- tetragonal VGe$_{2}$ (I4/mmm): HISS+SOC (remark: without LO-TO splitting) top optical phonon 266 cm-1
- orthorhombic Cu$_{2}$GeS$_{2}$Te (Imm2), uniaxial strain ε = -1% along [010]: PBEsol energy relative to the unstrained cell 0.624 meV/atom, uniaxial stress, positive in tension -0.985 GPa